Relaxed structures from a DFT study of interstitial O near the interface of HfO2 on Si(001)

They can include metastable forms and reference structures, such as a clean host or a free molecule. Learned potentials proposed many of the starting structures, and made any amorphous part.

A periodic cell (H4Hf39O91Si104, charge +1, net moment 1 μB), relaxed in HSE06:
238
Lattice="10.8885 0 0 0 10.8885 0 -0.3885 -0.5417 31.6355" pbc="T T T"
O 1.15 4.127 0.321
O 1.144 9.308 0.278
Si 0.342 10.725 0.276
Si 7.501 8.33 0.433
Si 5.293 10.699 0.433
Si 2.426 3.134 0.575
Si 10.835 5.179 0.66
Si 2.285 8.235 0.737
Si 7.402 3.137 0.807
Si 5.809 4.937 0.75
O 9.776 10.55 0.955
Si 1.333 1.38 1.726
Si 6.446 1.308 1.891
Si 9.264 4.021 1.94
Si 6.606 6.754 1.946
Si 9.035 9.418 1.866
Si 3.855 9.502 1.899
Si 3.944 4.153 1.971
Si 1.069 6.735 2.009
Si 10.685 2.58 3.144
Si 2.53 0.02 3.229
Si 10.553 8.152 3.226
Si 7.812 -0.055 3.271
Si 5.146 2.662 3.308
Si 2.516 5.442 3.314
Si 8.007 5.461 3.316
Si 5.187 8.102 3.254
Si 9.288 1.288 4.546
Si 1.12 3.998 4.55
Si 1.092 9.528 4.531
Si 6.578 4.054 4.586
Si 6.509 9.474 4.637
Si 3.826 1.323 4.678
Si 3.833 6.799 4.662
Si 9.319 6.804 4.684
Si 10.634 -0.039 5.941
Si 7.955 2.683 5.921
Si 10.698 5.393 5.949
Si 2.445 8.175 5.945
Si 5.194 -0.042 6.002
Si 2.458 2.697 5.982
Si 5.214 5.409 5.967
Si 7.915 8.152 5.985
Si 1.1 1.324 7.302
Si 6.595 1.326 7.307
Si 9.311 4.046 7.281
Si 3.848 4.051 7.324
Si 1.144 6.767 7.319
Si 6.571 6.776 7.315
Si 3.82 9.494 7.32
Si 9.292 9.498 7.327
Si 7.96 5.418 8.634
Si 2.475 -0.022 8.654
Si 7.941 -0.027 8.696
Si 5.226 2.686 8.671
Si 10.657 2.701 8.661
Si 2.507 5.42 8.699
Si 5.196 8.131 8.661
Si 10.654 8.124 8.676
Si 3.837 1.32 10.01
Si 9.317 1.348 10.021
Si 1.133 4.04 10.034
Si 6.607 4.075 9.983
Si 9.304 6.749 10.027
Si 3.885 6.771 10.046
Si 1.15 9.494 10.002
Si 6.551 9.485 10.022
Si 5.181 -0.038 11.386
Si 10.708 -0.007 11.353
Si 2.499 2.676 11.401
Si 7.975 2.751 11.354
Si 5.262 5.398 11.386
Si 10.678 5.409 11.411
Si 7.898 8.088 11.368
Si 2.515 8.151 11.373
Si 6.542 1.424 12.614
Si 9.314 9.485 12.584
Si 3.899 4.029 12.715
Si 1.206 6.762 12.719
Si 1.155 1.32 12.79
Si 9.328 4.058 12.79
Si 6.587 6.727 12.804
Si 3.841 9.483 12.782
Si 7.956 0.047 13.815
Si 10.656 8.146 13.959
Si 5.245 2.699 14.126
Si 2.615 5.414 14.094
Si 5.181 8.084 14.14
Si 2.509 -0.033 14.189
Si -0.161 2.727 14.165
Si 7.962 5.374 14.205
Si 6.642 9.597 15.133
Si 9.214 1.323 15.296
Si 9.438 6.766 15.4
Si 1.091 9.414 15.418
Si 3.938 1.307 15.528
Si 1.278 4.093 15.492
Si 6.566 4.028 15.591
Si 3.895 6.721 15.626
Si 8.085 8.356 16.437
Si 1.961 7.617 16.648
Si 10.304 10.601 16.556
Si 5.527 -0.005 16.74
Si 0.313 5.866 16.713
Si 7.657 2.302 16.775
Si 2.89 2.965 16.866
Si 5.121 5.209 17.098
O 9.153 9.492 17.177
O 6.607 1.121 17.29
O 6.944 7.669 17.309
O 4.005 4.022 17.517
O 4.978 9.91 17.936
O 10.584 0.407 18.012
H 8.351 2.841 17.967
H 2.163 8.042 18.049
O 2.32 2.294 18.225
O -0.028 5.405 18.211
O 5.716 5.755 18.513
Hf 5.983 7.999 19.056
Hf 9.237 10.225 19.317
O 7.746 8.954 19.393
Hf 1.009 1.396 19.457
O 1.688 10.298 19.523
O 3.921 7.901 19.564
Hf 3.693 10.01 19.703
O 10.583 2.832 19.769
O 8.593 6.13 19.846
O 8.099 0.892 19.881
O 4.351 1.07 19.934
O 6.001 3.011 20.037
Hf 10.13 4.847 19.977
Hf 3.974 3.176 20.242
O 10.133 8.741 20.303
O 2.519 4.57 20.483
Hf 6.86 4.944 20.465
O 5.525 9.725 20.587
O 8.532 3.767 20.668
O 6.542 7.111 20.74
O 10.506 0.374 20.77
Hf 6.264 0.9 20.777
O 2.119 1.991 21.041
O 4.848 5.057 21.062
Hf 3.36 6.62 21.135
Hf 8.409 7.84 21.171
Hf 9.232 1.999 21.385
O 0.378 5.278 21.537
Hf 0.881 9.577 21.464
O 1.547 7.646 21.56
O 2.97 10.071 21.614
O 7.667 9.873 21.871
O 7.338 1.926 22.195
O 4.08 2.883 22.248
Hf 1.69 3.821 22.286
O 4.45 7.679 22.314
O 9.178 6.353 22.412
O -0.191 2.827 22.54
O 6.938 4.929 22.504
O 5.271 0.455 22.624
Hf 3.224 0.86 22.733
Hf 5.738 9.108 22.75
O 3.068 5.453 22.923
O 10.232 8.744 22.85
Hf 0.2 6.773 22.994
O 1.129 -0.229 23.236
Hf 5.043 4.548 23.227
O 7.46 7.959 23.239
O 9.271 0.763 23.387
O 2.073 2.263 23.659
Hf 8.656 9.755 23.712
Hf 7.888 6.004 24.024
Hf 0.246 1.486 24.072
Hf 6.807 1.493 24.113
O 0.909 5.057 24.057
O 1.687 7.741 24.317
O 5.966 3.24 24.424
O 6.718 10.359 24.405
O 3.373 -0.262 24.463
O 5.799 5.988 24.518
O 5.042 8.574 24.747
O 9.983 6.659 24.836
Hf 2.653 6.018 24.948
O 3.71 4.277 25.058
O 8.599 4.421 25.232
Hf 1.723 9.593 25.228
O 0.299 2.875 25.518
O 5.175 1.316 25.594
O 8.89 9.613 25.704
O 0.796 0.417 25.753
O 8.018 1.521 25.77
Hf -0.316 4.819 25.772
O 7.716 7.043 25.842
Hf 4.849 10.254 25.884
Hf 5.743 7.245 26.107
Hf 4.468 3.022 26.342
O 3.726 6.83 26.481
O 1.472 5.688 26.555
Hf 9.471 7.776 26.565
O 0.409 8.726 26.668
O 3.123 9.485 26.75
Hf 7.886 3.283 26.886
O 6.017 4.162 26.923
O 6.279 9.167 27.056
Hf 8.093 -0.143 27.333
Hf 0.585 1.855 27.324
O 2.616 2.729 27.313
O 9.868 3.419 27.358
O 9.962 6.011 27.52
O 9.904 0.537 27.797
O 4.602 0.29 27.935
O 7.197 1.679 28.059
Hf 2.442 6.683 28.129
O 6.194 6.706 28.122
O 9.026 8.937 28.214
O 1.57 0.252 28.405
Hf 0.05 9.765 28.58
O 3.772 5.283 28.674
O 4.816 2.927 28.815
O 7.897 4.305 28.76
Hf 3.194 9.944 28.772
Hf 5.932 4.861 28.915
Hf 10.205 4.643 29.023
O 1.702 8.489 28.972
O 0.639 2.992 29.062
Hf 2.61 3.622 29.148
O 6.993 -0.491 29.204
O 1.305 5.379 29.194
O 4.378 8.378 29.19
Hf 6.355 8.452 29.183
Hf 5.72 1.142 29.281
O -0.273 -0.383 30.378
O 7.432 7.347 30.549
O 4.424 -0.058 30.627
O 2.809 2.491 30.792
O 5.401 4.835 30.833
O 9.803 5.12 30.907
H 7.232 2.249 30.967
H 2.543 7.046 31.202
O 5.984 8.978 31.613

A periodic cell (H8Hf78O181Si208), relaxed in HSE06:
475
Lattice="10.8885 10.8885 0 -10.8885 10.8885 0 -0.3885 -0.5417 31.6355" pbc="T T T"
O 1.205 9.316 0.245
O 1.302 20.23 0.194
O 1.155 4.12 0.31
Si 0.381 10.719 0.263
O 1.186 15.029 0.307
Si -3.376 8.332 0.419
Si 7.631 8.389 0.406
Si -5.59 10.695 0.448
Si 5.363 10.717 0.43
Si 0.142 21.369 0.412
Si 2.386 3.07 0.558
Si 2.451 14.021 0.567
Si -0.038 5.183 0.661
Si 2.335 8.235 0.717
Si -5.067 15.841 0.736
Si 5.821 15.843 0.746
Si -0.031 16.063 0.66
Si 2.357 19.101 0.728
Si -3.474 14.032 0.788
Si 7.428 14.063 0.778
O -1.064 10.53 0.954
Si 1.212 1.312 1.692
Si 9.31 9.484 1.713
Si 1.365 12.266 1.713
Si -1.607 4.038 1.945
Si 3.946 4.109 1.939
Si -4.265 6.765 1.944
Si 6.685 6.783 1.898
Si -1.83 9.408 1.855
Si -7.011 9.5 1.919
Si 3.914 9.503 1.87
Si -4.416 12.197 1.881
Si 6.511 12.222 1.871
Si -1.598 14.894 1.928
Si 1.108 6.74 1.988
Si 3.977 15.029 1.965
Si 1.104 17.624 1.994
Si 7.993 10.868 3.131
Si -0.174 13.458 3.136
Si -0.185 2.606 3.159
Si -0.305 8.147 3.214
Si 5.262 8.114 3.223
Si -8.382 10.905 3.209
Si 2.575 10.901 3.208
Si -0.291 19.037 3.222
Si 2.558 5.44 3.289
Si -2.864 5.472 3.32
Si -5.672 8.107 3.272
Si -3.049 10.831 3.26
Si -5.72 13.543 3.3
Si 5.198 13.549 3.305
Si -2.855 16.342 3.298
Si 2.548 16.324 3.305
Si 1.162 4.016 4.544
Si 1.128 9.528 4.514
Si 6.642 9.505 4.529
Si -1.571 12.168 4.54
Si 1.155 14.878 4.54
Si 1.12 20.405 4.541
Si 3.89 6.805 4.627
Si -4.348 9.479 4.64
Si 9.332 12.193 4.554
Si -4.287 14.94 4.573
Si 6.607 14.949 4.593
Si -1.54 6.807 4.681
Si -7.06 12.207 4.655
Si 3.871 12.205 4.662
Si -1.535 17.68 4.665
Si 3.859 17.681 4.664
Si -0.158 5.397 5.944
Si 2.491 8.171 5.917
Si -0.219 10.843 5.93
Si 5.283 10.837 5.936
Si 10.668 10.848 5.941
Si -2.909 13.568 5.907
Si 7.983 13.574 5.922
Si -0.158 16.273 5.936
Si 2.486 2.699 5.975
Si 5.246 5.409 5.953
Si -2.942 8.155 5.985
Si 7.957 8.159 5.952
Si -5.682 10.847 5.987
Si 2.498 13.576 5.969
Si 5.241 16.295 5.971
Si 2.474 19.056 5.951
Si 1.129 1.327 7.304
Si -1.545 4.047 7.279
Si 3.877 4.055 7.317
Si -4.289 6.778 7.316
Si 1.182 6.773 7.307
Si 6.605 6.787 7.292
Si -7.041 9.493 7.322
Si -1.564 9.499 7.326
Si 3.886 9.495 7.274
Si 9.321 9.496 7.321
Si -4.276 12.215 7.296
Si 1.134 12.209 7.294
Si 6.625 12.212 7.3
Si -1.551 14.93 7.271
Si 3.874 14.934 7.324
Si 1.167 17.649 7.318
Si -2.9 5.417 8.628
Si 5.228 8.129 8.645
Si 2.526 10.858 8.62
Si -0.205 13.583 8.65
Si -2.902 16.31 8.615
Si -0.206 2.698 8.66
Si 2.535 5.42 8.689
Si -5.666 8.129 8.661
Si -0.2 8.124 8.665
Si -8.387 10.865 8.651
Si -2.926 10.861 8.682
Si 7.968 10.857 8.686
Si -5.638 13.574 8.662
Si 5.253 13.566 8.663
Si 2.531 16.302 8.695
Si -0.21 19.01 8.669
Si -1.551 1.346 10.022
Si 1.158 4.043 10.032
Si -4.256 4.072 9.98
Si -6.983 6.769 10.047
Si -1.556 6.751 10.022
Si 3.911 6.774 10.039
Si -9.716 9.493 10.001
Si -4.313 9.488 10.021
Si 1.19 9.495 9.986
Si 6.575 9.485 10.017
Si -7.027 12.209 10.009
Si -1.552 12.236 10.015
Si 3.862 12.202 10.004
Si 1.153 14.926 10.032
Si -4.256 14.968 9.974
Si -1.564 17.637 10.022
Si -0.162 -0.014 11.347
Si -2.895 2.746 11.348
Si -0.154 10.875 11.333
Si -2.895 13.638 11.343
Si 2.52 2.675 11.392
Si -5.607 5.39 11.379
Si -0.187 5.408 11.403
Si 5.283 5.394 11.377
Si -8.354 8.148 11.369
Si -2.964 8.086 11.354
Si 2.54 8.149 11.364
Si 7.92 8.085 11.356
Si 5.203 10.847 11.376
Si -5.685 10.851 11.378
Si 2.519 13.558 11.387
Si -0.191 16.294 11.4
Si -1.554 9.487 12.578
Si 9.327 9.485 12.585
Si -4.327 12.313 12.616
Si 6.559 12.309 12.618
Si 3.917 4.025 12.714
Si 1.224 6.764 12.718
Si 3.914 14.911 12.712
Si 1.219 17.65 12.718
Si 1.174 1.319 12.787
Si -1.543 4.056 12.787
Si -4.282 6.726 12.796
Si 6.605 6.726 12.799
Si -7.028 9.483 12.783
Si 3.862 9.482 12.783
Si 1.172 12.206 12.783
Si -1.545 14.945 12.786
Si -2.919 10.93 13.795
Si 7.966 10.929 13.8
Si -0.215 8.145 13.945
Si -0.218 19.03 13.948
Si 2.63 5.407 14.085
Si -5.686 8.082 14.13
Si 5.202 8.082 14.132
Si -5.635 13.581 14.12
Si 5.252 13.581 14.117
Si 2.626 16.293 14.082
Si -0.145 2.723 14.16
Si -2.908 5.371 14.194
Si -8.364 10.856 14.185
Si 2.523 10.856 14.182
Si -0.145 13.611 14.156
Si -2.909 16.259 14.196
Si -4.227 9.592 15.138
Si 6.661 9.592 15.139
Si -1.663 1.317 15.286
Si -1.662 12.205 15.283
Si -1.436 6.768 15.396
Si -9.786 9.414 15.412
Si 1.103 9.416 15.412
Si -1.438 17.654 15.4
Si 1.293 4.089 15.501
Si -6.939 12.19 15.544
Si 3.947 12.192 15.54
Si 1.289 14.978 15.5
Si -4.312 4.024 15.581
Si -6.982 6.715 15.613
Si 3.909 6.715 15.619
Si -4.311 14.912 15.584
Si -2.788 8.35 16.42
Si 8.098 8.349 16.421
Si -0.577 10.598 16.546
Si 10.312 10.596 16.546
Si 1.971 7.613 16.632
Si 1.97 18.499 16.633
Si 0.321 5.863 16.697
Si -5.348 10.876 16.735
Si 5.538 10.879 16.729
Si 0.319 16.75 16.703
Si -3.221 13.18 16.757
Si 7.664 13.182 16.758
Si 2.902 2.963 16.871
Si 2.899 13.853 16.866
Si 5.132 5.2 17.093
Si 5.129 16.09 17.087
O -1.725 9.491 17.186
O 9.163 9.489 17.186
O -3.916 7.661 17.32
O 6.969 7.66 17.32
O -4.265 12 17.297
O 6.617 12.004 17.296
O 4.021 4.014 17.545
O 4.018 14.905 17.542
H -2.529 2.837 17.948
O 4.991 9.907 17.944
H -2.522 13.719 17.948
O -0.299 0.409 18.009
H 2.17 8.04 18.034
O -5.893 9.906 17.954
O -0.305 11.305 18.008
H 2.176 18.927 18.034
O -0.033 5.415 18.205
O -0.035 16.302 18.21
O 2.34 2.311 18.256
O 2.335 13.204 18.251
O -5.168 5.757 18.509
O 5.724 5.751 18.515
Hf -4.911 8.004 19.028
Hf 5.98 8 19.032
Hf -1.663 10.233 19.301
Hf 9.231 10.224 19.301
Hf 1 1.395 19.446
O -3.166 8.977 19.402
O 7.732 8.964 19.402
Hf 0.997 12.289 19.444
O -9.206 10.3 19.534
O 1.681 10.304 19.523
O -6.974 7.905 19.571
O 3.914 7.9 19.562
Hf -7.201 10.011 19.707
Hf 3.686 10.008 19.69
O -0.309 2.837 19.774
O -2.303 6.145 19.849
O -0.316 13.725 19.772
O -2.803 11.784 19.892
O 8.09 11.778 19.876
O -6.552 11.96 19.941
O 4.331 11.962 19.936
O -2.306 17.026 19.854
Hf -0.768 4.856 19.956
O 5.977 13.906 20.031
Hf -0.769 15.74 19.963
O -4.909 13.899 20.054
Hf -6.941 14.063 20.214
Hf 3.948 14.072 20.206
O -0.775 8.753 20.299
O -0.769 19.635 20.305
Hf -4.049 4.958 20.443
O 2.495 4.57 20.479
O 2.497 15.467 20.482
Hf -4.049 15.84 20.456
O -2.375 3.774 20.636
O -5.388 9.739 20.619
O 5.505 9.735 20.594
O -4.363 7.122 20.727
O 6.526 7.118 20.735
O -2.375 14.66 20.658
O -0.395 0.378 20.766
O -0.392 11.269 20.764
Hf -4.638 11.795 20.787
Hf 6.25 11.8 20.762
O -8.795 12.872 21.049
O 2.1 12.884 21.04
O 4.825 5.061 21.053
Hf 3.346 6.623 21.123
O 4.828 15.957 21.05
Hf 3.35 17.519 21.136
Hf -2.502 7.85 21.163
Hf -2.498 18.732 21.167
Hf -1.668 2.01 21.364
Hf -1.669 12.894 21.38
O 0.355 5.278 21.532
Hf -10.026 9.585 21.469
Hf 0.868 9.584 21.455
O 0.355 16.172 21.536
O 1.528 7.649 21.553
O -7.939 10.079 21.628
O 2.96 10.076 21.609
O 1.53 18.542 21.575
O -3.247 9.887 21.885
O 7.639 9.882 21.878
O -3.561 12.816 22.208
O 7.326 12.83 22.175
O -6.85 13.781 22.238
O 4.059 13.786 22.23
Hf 1.671 3.816 22.276
O -6.453 7.682 22.324
O 4.431 7.678 22.309
Hf 1.677 14.714 22.277
O -1.73 6.364 22.413
O -1.735 17.245 22.421
O -0.216 2.827 22.546
O -3.969 4.947 22.488
O -0.205 13.719 22.541
O -3.979 15.819 22.504
O -5.644 11.363 22.648
O 5.263 11.366 22.62
Hf 5.715 9.114 22.735
Hf -7.691 11.756 22.743
Hf 3.215 11.766 22.711
O -0.674 8.749 22.848
Hf -5.17 9.12 22.758
O 3.049 5.452 22.919
O 3.05 16.346 22.925
O -0.685 19.633 22.85
Hf 0.179 6.777 22.985
Hf 0.175 17.663 22.995
O -3.452 7.964 23.239
O 7.431 7.962 23.237
O 1.115 10.657 23.233
Hf -5.873 15.43 23.219
Hf 5.029 15.441 23.214
O -9.799 10.658 23.255
O -1.623 11.65 23.39
O 9.238 11.658 23.39
O 2.043 2.265 23.668
Hf -2.248 9.76 23.711
Hf 8.632 9.758 23.706
O 2.063 13.156 23.655
Hf -3.025 6.013 24.014
Hf -3.032 16.895 24.022
Hf 0.216 1.491 24.079
O 0.886 5.057 24.052
Hf -4.11 12.374 24.118
Hf 0.237 12.376 24.067
Hf 6.797 12.393 24.088
O 0.888 15.949 24.059
O 1.671 7.741 24.31
O 1.648 18.634 24.343
O -4.188 10.356 24.408
O 6.691 10.371 24.411
O 3.358 10.64 24.449
O -4.972 14.111 24.419
O 5.98 14.146 24.404
O -5.114 6 24.509
O 5.76 5.985 24.521
O -7.567 10.637 24.494
O 5.013 8.582 24.737
O -0.925 6.662 24.833
O -5.884 8.589 24.763
O -0.934 17.545 24.839
Hf 2.632 6.012 24.936
Hf 2.631 16.907 24.951
O 3.672 4.266 25.071
O 3.698 15.167 25.063
O -2.31 4.426 25.218
Hf 1.716 9.596 25.214
O -2.32 15.31 25.234
Hf -9.222 9.595 25.261
O 0.271 2.87 25.534
O 0.278 13.764 25.518
O -5.731 12.195 25.632
O 5.157 12.231 25.575
O -2.023 9.611 25.707
O 8.876 9.62 25.696
Hf -0.342 4.814 25.764
O -3.195 7.044 25.845
O -10.143 11.309 25.783
O 0.782 11.303 25.751
O -2.894 12.406 25.774
O 8.007 12.416 25.759
Hf -0.342 15.709 25.772
O -3.208 17.938 25.833
Hf -6.098 10.254 25.914
Hf 4.84 10.277 25.86
Hf -5.17 7.25 26.104
Hf 5.708 7.258 26.098
Hf -6.46 13.901 26.359
Hf 4.44 13.915 26.358
O 1.442 5.675 26.54
O -7.191 6.844 26.483
O 3.693 6.829 26.479
Hf -1.436 7.778 26.561
O 1.447 16.579 26.556
Hf -1.45 18.668 26.564
O 0.401 8.718 26.658
O 3.124 9.487 26.735
O 0.353 19.632 26.723
O -7.837 9.504 26.788
Hf -3.043 3.297 26.863
O -4.901 4.191 26.909
Hf -3.029 14.165 26.886
O -4.9 15.04 26.914
O 6.268 9.192 27.033
O -4.654 9.168 27.07
O 2.561 2.689 27.332
Hf -2.815 10.738 27.34
Hf 8.044 10.763 27.303
Hf 0.566 12.743 27.322
O 2.586 13.629 27.312
Hf 0.518 1.836 27.351
O -1.065 3.401 27.359
O -1.047 14.305 27.357
O -0.951 6.003 27.512
O -0.957 16.898 27.517
O -0.999 11.425 27.797
O -1.037 0.504 27.855
O 4.577 11.209 27.916
O -6.351 11.164 27.968
O 7.157 12.594 28.029
O -4.738 6.723 28.125
Hf 2.386 6.652 28.108
O 6.164 6.714 28.112
O -3.723 12.559 28.063
Hf 2.414 17.588 28.136
O -1.863 8.944 28.208
O 8.916 8.902 28.211
O 1.566 11.139 28.393
Hf 0.051 9.766 28.565
O -9.44 11.116 28.554
O -3.017 4.323 28.748
O 3.727 5.265 28.66
Hf 3.206 9.931 28.749
O 3.741 16.185 28.68
Hf -0.061 20.619 28.696
Hf -7.772 9.946 28.817
O -6.11 13.807 28.794
O 4.789 13.839 28.788
O -3.024 15.196 28.753
Hf -4.987 4.875 28.909
O 1.718 8.475 28.947
Hf -4.99 15.755 28.895
Hf -0.74 4.635 29.023
O -9.257 8.477 28.998
Hf -0.71 15.532 29.022
O 0.582 2.982 29.078
O 0.613 13.881 29.061
Hf 2.579 14.522 29.148
Hf 2.562 3.603 29.152
O 1.26 5.36 29.184
O -6.588 8.366 29.196
Hf -4.602 8.458 29.201
O 4.451 8.452 29.228
Hf 6.427 8.472 29.16
O -3.928 10.391 29.203
O 6.981 10.441 29.179
O 1.274 16.273 29.189
Hf -5.205 12.026 29.286
Hf 5.69 12.05 29.273
O -0.265 10.491 30.366
O -3.476 7.348 30.525
O 7.502 7.372 30.52
O 10.218 10.246 30.527
O -6.479 10.821 30.642
O 4.47 10.871 30.643
O -5.5 4.849 30.825
O -8.117 13.33 30.77
O 2.816 13.377 30.771
O -5.501 15.72 30.811
O -1.094 5.115 30.912
H -3.664 13.137 30.944
H 7.261 13.189 30.935
O -1.084 15.997 30.91
H 2.582 7.036 31.178
H 2.633 17.888 31.215
O -4.911 8.97 31.593
O 6.097 9.031 31.615
